According to r2SCAN ΔSCF on r2SCAN+rVV10 geometries, a surface Zr atom (bonded to 6 O, and to I of the adsorbate; 1.5 Å below the adsorbate-free surface's top heavy atom; one of 2 alike) beside intact adsorbed HfI4 on hydroxylated monoclinic ZrO2(-111), with 4.5 bridging OH per nm² (coverage 0.75 per nm²) (remark: its lab check passed, but had no case like this; its calibration, in a metal, may not carry over; a bond of the surface opens; less sure for a transition metal in a compound) has a binding energy E$_b$ of the zirconium 3d5/2 level with respect to the vacuum level of the surface without adsorbates (calibrated to one measured line) of 186.18 eV.